DFT results

orthorhombic SiSe2, point defect Be_{Si}, 1 out of 12 by r2SCAN+D3(BJ) => ΔE_sub 1.82 eV
Pt5PdZn2 (space group Pbam), Cd substituting for Zn, 1 in 8 by r2SCAN+D3(BJ) (remark: doubtful: it includes the strain energy of another functional's geometry) => ΔE_sub 0.52 eV
LaCoGe3 (space group I4mm), Ga substituting for Ge (5-fold site), 1 in 15 by r2SCAN => ΔE_sub 0.01 eV
TaMo3 (space group P-1), point defect W_{Mo} (site 3 of 4), 1 out of 24 by SG4 (remark: doubtful: it includes the strain energy of another functional's geometry) => ΔE_sub 0.10 eV
Hf2Ta3Nb3C8 (space group C2/m), Zr substituting for Hf, 1 in 4 by r2SCAN => ΔE_sub 0.17 eV
AuAg2 (space group I4/mmm), point defect Pd_{Ag}, 1 out of 18 by PET-OMat-S (machine-learned potential) => ΔE_sub -0.22 eV
orthorhombic MnAl6, point defect Ag_{Mn}, 1 out of 6 by PBEsol => ΔE_sub 1.86 eV
LiLa2FeO6 (space group R-3), point defect Ag_{Li}, 1 out of 4 by BEEF-vdW (remark: not the ground state) => ΔE_sub 4.34 eV
Al4Ti3C6 (space group R-3m), point defect Hf_{Ti} (site 2 of 2), 1 out of 12 by PBEsol => ΔE_sub -0.32 eV
Zr6IrSn2 (space group P-62m), point defect In_{Sn}, 1 out of 6 by LDA (remark: doubtful: it includes the strain energy of another functional's geometry) => ΔE_sub 0.81 eV
GeO2 (space group I-4), point defect N_{O} (site 2 of 2), 1 out of 24 by MACE-MPA-0 (machine-learned potential) => ΔE_sub 4.54 eV
SrNi2Ga2 (space group Cmme), point defect Co_{Ni} (5-fold site), 1 out of 12 by HSE06 => ΔE_sub 1.40 eV
Ni2Cu3Al3 (space group P-62m), point defect Ga_{Al}, 1 out of 9 by PBEsol => ΔE_sub 0.36 eV
TiV3 (space group Fm-3m), Mg substituting for Ti, 1 in 8 by r2SCAN+SOC => ΔE_sub 1.10 eV
InGa3Se3S (space group R3m), Cd substituting for Ga (next to 1 Ga and 3 S), 1 in 12 by rVV10 => ΔE_sub 0.65 eV
Sn3Si5C6Ge2 (space group P1), point defect P_{C} (site 4 of 6), 1 out of 12 by optB86b-vdW (remark: doubtful: it includes the strain energy of another functional's geometry) => ΔE_sub 0.10 eV